Simulation summary

| Crystal | Case | Functional | Remark | Result |
|---|---|---|---|---|
| elementary step CH$_3$C(CH$_2$)CH$_2$* → CH$_3$C(CH)CH$_2$* + H* on the Al/Cu-terminated η2-CuAl(001) surface, with cell axes ordered b < c < a | - | r2SCAN+rVV10//rev-vdW-DF2 | the same calculation in rev-vdW-DF2 missed its lab check | reaction barrier measured from the adsorbed reactant 1.55 eV |
| the reaction Ni(tmeda)* → Ni(CH3N(CH3)CH2CHN(CH3)CH3)* + H* on Al-terminated NiAl(100) | tmeda: tetramethylethylenediamine | optB88-vdW//rev-vdW-DF2 | the same calculation in rev-vdW-DF2 missed its lab check; the barrier may be too low, as DFT didn't follow the whole path | reaction barrier measured from the adsorbed reactant 1.19 eV |
| splitting of surface-bound Ni(CH$_2$CHCH$_2$)$_2$ into adsorbed Ni(CH$_2$CHCH$_2$)(CH$_2$CHCH) and one hydrogen adatom on the silicon-terminated (111) face of NiSi$_2$ precovered with 15.6 nickel atoms per square nanometer | A = 1.15 nm² | rev-vdW-DF2 | this method missed its lab check on clean surfaces' barriers; an adsorbed state may be short-lived; the barrier may be too low, as DFT didn't follow the whole path | reaction barrier measured from the adsorbed reactant 0.49 eV |
| MoBr$_4$(ads) → MoBr$_3$(ads) + Br(ads) on Mo(110) at a CO precoverage of 10.7 nm⁻² | A = 1.12 nm² | r2SCAN+rVV10//rev-vdW-DF2 | the same calculation in rev-vdW-DF2 missed its lab check on clean surfaces' barriers; it may split as it lands; a ligand has nearly left the adsorbed molecule | reaction barrier measured from the adsorbed reactant 0.41 eV |
| SiClI$_2$* → SiI$_2$* + Cl* on the Si-terminated Mo$_5$Si$_3$(110) surface | - | rev-vdW-DF2 | this method missed its lab check | reaction barrier measured from the adsorbed reactant 0.57 eV |
| AlCpCl2(ads) → AlCl2(ads) + C5H5(ads) on Al/Ru-terminated RuAl (110) | - | RPBE//rev-vdW-DF2 | an adsorbate's ring lies on the surface, and has nearly left its metal | reaction barrier measured from the adsorbed reactant 0.35 eV |
| hydrogen loss from adsorbed SiH$_2$Cl$_2$ (SiH$_2$Cl$_2$* → SiHCl$_2$* + H*) on the Si-terminated C54-TiSi$_2$(111) slab carrying 4.4 preadsorbed CH$_3$CH(CH$_3$)O/nm² | A = 1.36 nm² | r2SCAN+rVV10//rev-vdW-DF2 | the same calculation in rev-vdW-DF2 missed its lab check on clean surfaces' barriers; the surface itself rearranges; the layer rearranges into a lower form than its reference; an adsorbed state may be short-lived; the layer has a lower arrangement that the search missed; counts from the reactant's rearranged layer; the top may be too high, as its layer is in a higher form than the reactant's; the search may have missed a lower arrangement of the layer; getting through the layer probably has a higher barrier | reaction barrier measured from the adsorbed reactant 1.15 eV |
| dissociation of adsorbed ZrF$_2$ into ZrF* and F* on Al-terminated ZrAl$_3$(110) (D0₂₃ structure) | - | rev-vdW-DF2 | this method missed its lab check; the saddle has no imaginary mode on a rigid slab | reaction barrier measured from the adsorbed reactant 0.91 eV |
| the reaction Hf(CH3)2Cp2* → Hf(CH3)Cp2* + CH3* on Hf/N-terminated HfN(100) | - | r2SCAN+rVV10//rev-vdW-DF2 | the same calculation in rev-vdW-DF2 missed its lab check; an adsorbed state has a lower form, perhaps behind a barrier | reaction barrier measured from the adsorbed reactant 0.60 eV |
| *SiI$_2$ → *SiI + *I on the Co/Si-terminated CoSi$_2$(110) facet | - | RPBE//rev-vdW-DF2 | an adsorbate has partly split | reaction barrier measured from the adsorbed reactant 0.20 eV |
| reaction Rh(CO)* → Rh* + CO* on Si-terminated MnP-type RhSi(011) (axes b < a < c) precovered with 15.2 Si per nm² | A = 1.58 nm² | RPBE//rev-vdW-DF2 | the surface itself rearranges; the top lies below the separated reactants or products | reaction barrier measured from the adsorbed reactant 1.03 eV; reverse activation barrier from the separately adsorbed products -0.38 eV |
| CHCHCHCCHCH* dissociation to CHCHCCHCCH* + H* at the (100) surface of rhodium | - | optB88-vdW//rev-vdW-DF2 | the same calculation in rev-vdW-DF2 missed its lab check | reaction barrier measured from the adsorbed reactant 0.70 eV |
| the reaction Al(C2H5)Cl2* → Al(C2H5)Cl* + Cl* on Al-terminated Ni2Al3(10-11) | - | RPBE//rev-vdW-DF2 | - | reaction barrier measured from the adsorbed reactant 0.34 eV; transition-state energy relative to the gas-phase reactant -1.24 eV |
| the reaction Ir(cod)(Cp)* → Ir(cyclo[CCH2CH2CHCHCH2CH2CH])(Cp)* + H* on Ir(111) precovered with 5.6 CO per nm² | 1.61 nm² cell, cod: 1,5-cyclooctadiene | r2SCAN+rVV10//rev-vdW-DF2 | the same calculation in rev-vdW-DF2 missed its lab check on clean surfaces' barriers | reaction barrier measured from the adsorbed reactant 0.67 eV; transition-state energy relative to that on the clean surface, both referenced to the gas phase 0.56 eV |
| reaction Ru(C2H5)Cp(CO)2* → Ru(cyclo[CCHCHCHCH])(C2H5)(CO)2* + H* on Ru(10-15) precovered with 1.8 (Cp) per nm² | A = 1.69 nm² | optB88-vdW//rev-vdW-DF2 | the same calculation in rev-vdW-DF2 missed its lab check on clean surfaces' barriers | reaction barrier measured from the adsorbed reactant 0.46 eV; transition-state energy relative to the gas-phase reactant -2.73 eV |
| the reaction SiFI2* → SiI2* + F* on Si-terminated HfSi(210) (axes b < c < a) | - | r2SCAN+rVV10//rev-vdW-DF2 | the same calculation in rev-vdW-DF2 missed its lab check | reaction barrier measured from the adsorbed reactant 0.76 eV |